Simulation summary

Within RPBE on r2SCAN geometries, Sb replacing Hf at the I2 fault, (0001) plane, in Hf [P63/mmc] (remark: not checked against measurements) is found to have a ΔE_seg (site adjacent to the fault plane, nearest position, negative = segregation favored) of -0.477 eV.

Within r2SCAN+rVV10, a Si dangling bond (backed by three Si, a model of the Pb1 centre) near the interface of Si4O5N2/Si(001) (1.0 Å into the Si from interface 2, total charge 0, reaction: Si-H + HF → Si-F + H2) (remark: one path at one site in one model; not checked against measurements) is found to have an ETS − EIS of 1.33 eV, a reverse reaction barrier of 1.82 eV and an EFS − EIS of -0.50 eV.

atomic nitrogen on the bare Ti(0001) surface (coverage of 0.84 × 10¹⁴ cm⁻²) was studied in r2SCAN+rVV10 (remark: the slab's magnetism is unchecked; the slab's magnetism is probably much exaggerated), where its work function change upon adsorption equals 0.12 eV and its modulus of the adsorbate's Hirshfeld-projected spin magnetic moment equals 0.04 μ_B.

the gas-phase dissociative ionization e⁻ + MoOCl(OiPr) → MoO(OiPr) + Cl⁺ + 2 e⁻ was studied in r2SCAN-D4//ωB97X-D3(BJ) (remark: not checked against measurements), where its thermochemical reaction threshold ΔE(0 K) equals 17.42 eV.

Within HSE06, the Cl–vacancy complex (Cl_C–V_C) in 4H-SiC (h-site C next to h-site C, N↑ − N↓ equivalent to 1 μB with defect charge +2 and 0 μB with defect charge +1, not the ground-state form but a metastable one at charge +2) (remark: such values missed their lab check) is found to have an emission bandwidth at 0 K for electron capture by a center of charge +2 of 0.39 eV and a free-to-bound emission linewidth at 0 K (hole capture in charge state +1) of 0.37 eV.

Within DD-RSH-CAM, Cl on O's site in monoclinic ZrO2 [P21/c] (on the 4e site with 3 Zr + 1 O neighbours at a mean 2.21 Å) (remark: a lower state may be missing; a charge may not be stable; this method missed its lab check) is found to have a (+1/0) donor level above the valence band of 5.74 eV, a (+1/0) donor level below the conduction band of 0.55 eV, a (0/−1) acceptor level above the valence band of 5.80 eV and a (0/−1) acceptor level below the conduction band of 0.49 eV.

Within PBEsol, cubic rock salt Ga0.75Sc0.25N:O (O on 6.25% of anion sites) with compensating cation vacancies on 2.08% of cation sites (zero stress, one Ga35Sc12N45O3 special quasirandom structure (SQS)) (remark: the same calculation in HSE06 missed its lab check) is found to have a calculated band gap (counting any defect levels) of 2.13 eV.

the gas-phase dissociative electron attachment e⁻ + Cu(hfac) → Cu + hfac⁻ (hfac: hexafluoroacetylacetonato) was studied in PBE0-D3(BJ)//ωB97X-D3(BJ) (remark: not checked against measurements), where its thermochemical reaction threshold ΔE(0 K) equals -0.38 eV.

Within vdW-DF2, ZrCl4 on clean Al(111) (not dissociated, surface concentration 0.91E14 cm-2) (remark: the same calculation in r2SCAN+rVV10 missed its lab check) is found to have an adsorption energy (negative if bound) of -0.62 eV.

Within rev-vdW-DF2, the SiBrI–ScSi(010) adsorption system (scandium/silicon surface termination, Miller indices in the c < a < b setting) (remark: some starts fell apart, so it may be short-lived) is found to have a net Bader charge of the adsorbate of -1.21 e, a ΔWF on adsorption, 1.16 nm² per adsorbate of 1.37 eV and a highest harmonic vibrational frequency of the adsorbate of 312 cm-1.

Within optB88-vdW//rev-vdW-DF2, MoO2Cl* on Si-precovered Mo(110), 16.9 Si nm⁻² (simulation cell of 1.12 nm² in the surface plane) (remark: the same calculation in rev-vdW-DF2 missed its lab check on clean surfaces; an adsorbed state may be short-lived) is found to have a shift in adsorption energy vs. the clean surface (positive if weaker) of 1.67 eV.

the appearance of H⁺ from gaseous AlH(PH3) under electron impact (co-products: Al(PH3) + 2 e⁻) was studied in ωB97M-V//ωB97X-D3(BJ) (remark: not checked against measurements), where its thermochemical reaction threshold ΔE(0 K) equals 16.52 eV.

the F-43m GaAs host with beryllium incorporated at 3.7% of the gallium lattice positions (8.1×10²⁰ cm⁻³) (periodic dopants in the neutral charge state, lattice vectors of the r2SCAN-relaxed undoped host, spin-orbit effects omitted) was studied in HSE06 on r2SCAN geometries (remark: not checked against measurements), where its rigid-band EV − EF of the undoped host at the same hole density equals 0.255 eV and its rigid-band DOS at EF of the host at the same p-type carrier concentration equals 5e+21 per eV per cm³.

Within ωB97M-V/SMD//B3LYP-D4, the aqueous cleavage of the Si-N bond of Si(OH)3-NHSiH3 (a cluster model of silicon nitride) by acid hydrolysis with H3O⁺ (3 further explicit waters, etchant at 1 mol/L, associative path) (remark: this method missed its lab check; ωB97M-V's Si-N barriers are far below those from measured etch rates) is found to have a gas-phase electronic energy component of the Gibbs free energy of activation at 25 °C of -79.3 kJ/mol, an implicit-solvent correction to the activation free energy at 25 °C of 43.1 kJ/mol, a contribution of the zero-point energy change to the free energy of activation at 25 °C of 17.9 kJ/mol, a thermal enthalpy component of the free energy barrier at 25 °C of -7.1 kJ/mol and a contribution of the entropy of activation to ΔG‡ at 25 °C (−TΔS‡) of 67.8 kJ/mol.

The Si–H complex (Si_Ga–H_i) in GaN (charge 0, atom: N with 1 Si at 1.82 Å and 3 Ga at 1.95 to 2.02 Å, 1.8 Å from the defect) was studied in r2SCAN, where its net Bader charge on N in the ground state equals -1.82 e and its Bader charge difference Δq of N (defective minus pristine crystal) equals -0.21 e.

Within rev-vdW-DF2//r2SCAN+rVV10, the reaction MoO2Cl2 → MoO2Cl* + Cl* on amorphous HfO2 with 6.7 OH per nm² (1.19 nm² cell) (remark: r2SCAN+rVV10 missed its lab check on barriers; a higher saddle may lie on the way; one patch of a glass that a learned potential made; other bonds change too; the saddle may be that of another motion) is found to have a barrier height measured from the adsorbed state of 0.16 eV and an ETS relative to the separated reactants of -1.35 eV.

Within RPBE//rev-vdW-DF2, the reaction BC* → B* + C* on Al/Rh-terminated RhAl(110) is found to have a barrier height from the adsorbed reactant to the transition state of 1.62 eV.

One CH4 molecule in hydrogenated amorphous silicon carbon nitride (SiCN:H) with 39 at.% H (model composition Si36N22C28H54) (lowest-energy interstitial site of one cell, centre 2.17 Å from the nearest pristine host atom, shortest nonbonded contact H···H 2.11 Å) was studied in r2SCAN on r2SCAN+rVV10 geometries (remark: not checked against measurements; the glass is a bond-switching model), where its dissolution energy (referenced to the free gas, negative if favorable) equals 0.05 eV.

Within HSE06-D3(BJ)//r2SCAN+rVV10, the reaction O-H* + (O)2SiCl2* → (O)3SiCl* + HCl (later ligand exchange; following O-H* + SiCl4 → O-SiCl3* + HCl and then O-H* + O-SiCl3* → (O)2SiCl2* + HCl; the grafted Si is bonded to two O of the surface) on amorphous SiO2 with 4.1 OH per nm² (1.45 nm² cell) (remark: r2SCAN+rVV10 missed its lab check on barriers; a higher saddle may lie on the way; may be largely strain; one patch of a glass that a learned potential made) is found to have a ΔE‡ of 2.05 eV and a backward barrier from the adsorbed products of 1.21 eV.

the reaction Mo(NH3)I* → MoI* + NH3* on Mo/N-terminated β-Mo2N(001) was studied in harmonic transition-state theory on r2SCAN+rVV10//rev-vdW-DF2 (remark: the same calculation in rev-vdW-DF2 missed its lab check on barriers; the program warned about an electronic state), where its log10 of the reverse rate coefficient in s⁻¹ per surface site at 300 °C, for unit coverages of the reacting species equals 7.2.

A Mg dopant on an Al site in rhombohedral AlLaO3 [R-3c] (global-minimum configuration found for each charge state) was studied in HSE06 (remark: rough, as the host's stress is far from linear; the supercell may bias an open shell's anisotropy; not checked against measurements), where its dE_f/dε for biaxial strain in the (001) plane, tension positive, q = 0 equals -203 meV/%, its rate of change of the formation energy with uniaxial-stress tensile strain along [100], q = 0, lowest value over orientations equals -55 meV/% and its strain derivative of the defect formation energy for uniaxial stress along [100] (tensile strain positive), charge state 0, maximum over defect orientations equals -39 meV/%.

the reaction SiH3CH3* → SiH2CH3* + H* on Ni/Si-terminated NiSi(111) was studied in harmonic transition-state theory on rev-vdW-DF2 (remark: this method missed its lab check on barriers), where its log10 kf(200 °C) in s⁻¹ equals 9.9, its log10 kf(300 °C) in s⁻¹ equals 10.2, its log10 kf(400 °C) in s⁻¹ equals 10.4, its log10 of the reverse rate coefficient in s⁻¹ per surface site at 300 °C, for unit coverages of the reacting species equals 0.8 and its common logarithm of the reaction probability per molecule striking the surface from the gas at 300 °C equals -1.5.

In on Al's site in NiAl [Pm-3m] was studied in r2SCAN (remark: not checked against measurements), where its E_sol(In), μ_In = E_bulk(In), μ_Al = E_bulk(Al) equals 1.61 eV.

Within ωB97M-V//ωB97X-D3(BJ), the metathesis reaction TiI4 + BCl3 → TiClI3 + BCl2I in the gas phase (remark: not checked against measurements) is found to have a ΔH_rxn at 298 K of 16.3 kJ/mol, a ΔGr at 1 bar and 100 °C of 5.6 kJ/mol, a ΔGr at 1 bar and 200 °C of 2.4 kJ/mol, a ΔGr at 1 bar and 300 °C of -0.9 kJ/mol and a ΔGr at 1 bar and 400 °C of -4.3 kJ/mol.

MoCl5/SiH2Cl2 thermal ALD of Mo3Si (MoCl5 dosed first) on Si-terminated Mo3Si(110) (doses: 10 Pa for 2 s then 100 Pa for 10 s, with 5 s purges) was studied in a mean-field microkinetic model on rev-vdW-DF2 (worse than guessing on published processes) (remark: this model missed its lab check; some by-products' volatility is assumed; etching; that may be false, as this functional puts deposition too far uphill; the amount may depend on the film's assumed reach), where its net Mo growth per cycle at 400 °C equals -3.3 atoms/nm² and its net Si growth per cycle at 400 °C equals -1.1 atoms/nm².

CHCHO(ads) on Ru(10-11) was studied in optB88-vdW//rev-vdW-DF2 (remark: the same calculation in rev-vdW-DF2 missed its lab check), where its formation energy taking CH4(g), H2O(g) and H2(g) as reference states equals 1.39 eV.

Within PBEsol ΔSCF on r2SCAN geometries, a vacancy of Ca next to interstitial H in CaF2 [Fm-3m] (charge -1, atom: Ca with 8 F at 2.25 to 2.41 Å, 3.8 Å from the defect) (remark: such values missed their lab check, which had only other elements) is found to have an EB(Ca 2p) − EB(Ca 2p, perfect crystal) of -0.68 eV.

A surface Ru atom (bonded to 6 Al and 4 Ru, and to 2 C of the adsorbate; 0.2 Å above the adsorbate-free surface's top heavy atom) beside reacted tricarbonyl(2,3-dimethylbutadiene)ruthenium (split into C8H10O2Ru (on Al and Ru) and CO (on Ru)) on clean (110) surface of RuAl (coverage 1.00 × 10¹⁴ cm⁻²) was studied in PBEsol ΔSCF on r2SCAN+rVV10 geometries (remark: its lab check passed, but had no case like this; its calibration, in a metal, may not carry over; other products may be lower), where its Ru 3d5/2 binding energy (referenced to the Fermi level, calibrated to one measured line) equals 279.35 eV.

Within DD-PBE0, N_O in amorphous In-Zn oxide (In:Zn = 1:1) (O site originally coordinated by three Zn (1.92, 1.96, 2.04 Å) and one In (2.21 Å), EF at the CBM, referenced to ½N2 and ½O2) (remark: a learned potential made the glass; not checked against measurements, and a related check on crystals missed; one site in one model) is found to have a formation energy in charge state -1 of 4.03 eV.

Within r2SCAN, an O atom (neighbours Ga at 1.85 Å (which has 4 O), Ga at 1.93 Å (5 O), Ga at 1.99 Å (5 O); 1.76 Å from the defect) at an O vacancy (charge +1; the missing O was bonded to 3 Ga; nearest metals Ga at 1.5 Å, Ga at 2.4 Å, Ga at 2.7 Å, Ga at 2.8 Å and Ga at 3.1 Å) in amorphous In-Ga oxide (In:Ga = 1:5) (remark: not checked against measurements; a learned potential made the glass; it may ionize in a larger cell; this form is never the stable one in HSE06) is found to have an isotropic hyperfine interaction constant of the ¹⁷O nucleus of -60.8 MHz, a ¹⁷O HFC tensor principal value of least magnitude of -54.6 MHz, a principal value of A(¹⁷O) with the second-largest magnitude of -54.6 MHz and a ¹⁷O hyperfine principal value (largest in magnitude) of -73.0 MHz.

the gas-phase dissociative ionization e⁻ + HNEtMe → CH3NHCHCH3 + H⁺ + 2 e⁻ (parent molecule: ethylmethylamine) was studied in CCSD(T)//ωB97X-D3(BJ), where its thermochemical reaction threshold ΔE(0 K) equals 17.48 eV.

Si–N bond cleavage by HF together with H3O⁺ in the silicon nitride cluster model Si(NH2)2(OH)-NHSiH3 in aqueous solution (with 3 extra water molecules treated explicitly, 1 mol L⁻¹ preassembled etchant, via an associative pathway) was studied in ωB97M-V/SMD//B3LYP-D4 (remark: this method missed its lab check), where its electronic energy of the third intermediate (an adduct) with respect to the isolated reactants equals -185.5 kJ/mol, its electronic energy of the fourth transition state relative to the separated reactants (3 H transfers) equals -159.6 kJ/mol, its IM4 adduct electronic energy relative to the sum of the isolated reactant energies equals -228.8 kJ/mol, its electronic energy of the 5th TS (Si-N bond breaks) minus the sum of the electronic energies of the isolated reactants equals -194.9 kJ/mol and its ΔEel(separated reactants → product complex) equals -226.5 kJ/mol.